At the r2SCAN+rVV10 level, a surface Cu atom (bonded to H and 9 Cu, and to Si of the adsorbate; 0.1 Å above the adsorbate-free surface's top heavy atom; one of 2 alike) beside intact adsorbed SiH3(NiPr2) on bare Cu(111) surface (at a coverage of 1.14/nm²) (remark: at best metastable, as a reacted form is lower) shows a copper–hydrogen bond length of 1.62 angstrom, a length of the shortest copper–copper bond of 2.51 angstrom, an upper end of the Cu–Cu bond-length range of 2.58 angstrom and a surface–adsorbate Cu–Si bond length of 2.37 angstrom.